First-principles data

CoNi12Li3 (space group P4/mmm)
functional: r²SCAN
formation energy: 0.04 eV/atom

ZrPt2S6 (space group C2/m)
functional: r2SCAN+rVV10
formation energy: -0.91 eV/atom

Sr$_{2}$PtPdPb$_{4}$ (space group Amm2)
functional: PET-MAD-S 1.6 (machine-learned potential)
formation energy: -0.61 eV/atom

Nb$_{7}$Co$_{6}$ mu phase
functional: r²SCAN
formation energy: -0.09 eV/atom

CsRb$_{3}$Gd$_{4}$Te$_{8}$ (space group R-3m)
functional: MACE-MPA-0 (machine-learned potential)
formation energy: -1.44 eV/atom

MgAu$_{5}$P (space group P4/mmm)
functional: PBEsol
formation energy: -0.16 eV/atom

LiCdInTe$_{2}$Se (space group P1), P1 order with 56% unlike pairs
functional: PBEsol
formation energy: -0.58 eV/atom

Mg3ZnSTe3 (space group R3m)
functional: r²SCAN
formation energy: -1.03 eV/atom

RuIr7 (space group Fm-3m)
functional: HSE06
remark: doubtful: it includes the strain energy of another functional's geometry
formation energy: -0.03 eV/atom

Pb$_{2}$MgSSe$_{2}$ (space group I4mm)
functional: HSE06
remark: doubtful: it includes the strain energy of another functional's geometry
formation energy: -0.81 eV/atom

FeCo$_{2}$Pt$_{5}$ (space group Imma)
functional: PET-OMat-S (machine-learned potential)
formation energy: -0.14 eV/atom

Ag6PO5Br (space group F-43m)
functional: MACE-MPA-0 (machine-learned potential)
formation energy: -0.77 eV/atom

Sn$_{3}$NO$_{4}$F$_{3}$ (space group R3)
functional: SevenNet-l3i5 (machine-learned potential)
formation energy: -1.35 eV/atom

VCr$_{2}$AlB$_{4}$ (space group Pmmm)
functional: r²SCAN
formation energy: -0.55 eV/atom

Fe$_{3}$Co$_{2}$PdNi$_{6}$ (space group Pmm2)
functional: HSE06
formation energy: -0.24 eV/atom

CISb (space group Pmmn)
functional: PET-OMat-S+D3(BJ) (machine-learned potential)
remark: doubtful: it relaxed to a cell whose proportions differ from the given one's by over 8%
formation energy: 1.29 eV/atom

CoAg$_{2}$CuSn$_{2}$ (space group Immm)
functional: r²SCAN
remark: not the ground state; doubtful: it includes the strain energy of another functional's geometry
formation energy: 0.19 eV/atom

CsLi$_{3}$Ta$_{4}$Se$_{12}$ (space group Im-3)
functional: r²SCAN
formation energy: -0.93 eV/atom

TaTe2 (space group R-3m)
functional: LDA
remark: doubtful: it includes the strain energy of another functional's geometry
formation energy: -0.27 eV/atom

PbAg2GeO4 (space group I222)
functional: LDA
remark: doubtful: it includes the strain energy of another functional's geometry
formation energy: -1.05 eV/atom

kotulskite (PdTe)
functional: r2SCAN-L
formation energy: -0.32 eV/atom
measured: formation enthalpy -9 kcal/mol (298 K)

TiB$_{2}$ (space group R-3m)
functional: PET-OMat-S (machine-learned potential)
formation energy: -0.67 eV/atom
measured: TiB2 (P6/mmm): formation enthalpy -70 kcal/mol (298 K)

TiAg$_{2}$Al (space group P4/mmm)
functional: r²SCAN
formation energy: -0.03 eV/atom

HgBi$_{2}$O$_{4}$ (space group C2/m)
functional: PBEsol+D3(BJ)
remark: doubtful: it includes the strain energy of another functional's geometry
formation energy: -0.96 eV/atom